First-principles data

GFN1-xTB (tight binding) predicts that HfTi3O8 in Cmmm (under biaxial strain of -3% in the (100) plane) has a hole conductivity effective mass (directional harmonic mean) of 0.828 m₀, a strain-induced change in total energy of 19.68 meV per atom and a ⟨σ_∥⟩ (tension positive) of -11.72 GPa.